Computed values

Crystal & Case & Functional & Remark & Mean reaction energy (from zero up to this coverage) [eV] \\
\hline
α-cristobalite SiO₂(101) with a single-silanol density of 4.9 nm⁻², after 4.9 nm⁻² of OH were swapped for F & reaction OH(surface) + 1/2 F2(g) → F(surface) + 1/2 O2(g) + 1/2 H2(g), 1.63 nm² supercell & HSE06//r²SCAN+rVV10 & not checked against measurements & -0.65 \\